When SrHgPBr (Pmm2) is calculated with MACE-MPA-0 (machine-learned potential), the V/N is 32 Å^3/atom.
We ran PBE on SbBN2 (P3m1) (on the lattice of AlBN2) and found that its mean density of states in a window of roughly ±0.2 eV centred on E_F is 0.188 states/eV per atom and its average v_F is 4.447 10⁵ m/s.